DFT results

* abstraction reaction Ru(cymene)(chd) + CH3 -> Ru(cyclo[C(CH(CH3)2)CHCHC(CH2)CHCH])(chd) + CH4 (gas phase), chd: 1,3-cyclohexadiene, cymene: p-cymene: PW6B95-D3(BJ)//ωB97X-D3(BJ) (remark: the same calculation in ωB97M-V missed its lab check on transition metals' reaction enthalpies) enthalpy of reaction at 298 K -66.4 kJ mol⁻¹
* gas-phase abstraction Ru(cod)(CO)3 + Cl → Ru(cyclo[CH2CH2CHCHCH2CHCHCH])(CO)3 + HCl, cod: 1,5-cyclooctadiene: PW6B95-D3(BJ)//ωB97X-D3(BJ) (remark: the same calculation in ωB97M-V missed its lab check on transition metals' reaction enthalpies) enthalpy of reaction at 298 K -86.0 kJ mol⁻¹
* protonolysis reaction RuF5 + CH3CH(CH3)OH → Ru(CH3CH(CH3)O)F4 + HF in the gas phase: PBE0-D3(BJ)//ωB97X-D3(BJ) (remark: the same calculation in ωB97M-V missed its lab check on transition metals' reaction enthalpies) enthalpy of reaction at 298 K -80.0 kJ mol⁻¹
* oxidative addition reaction RhH(CO)3 + Si2H6 → RhH(SiH3)2(CO)3 in the gas phase: r²SCAN-D4//ωB97X-D3(BJ) (remark: the same calculation in ωB97M-V missed its lab check on transition metals' reaction enthalpies) enthalpy of reaction at 298 K -103.1 kJ mol⁻¹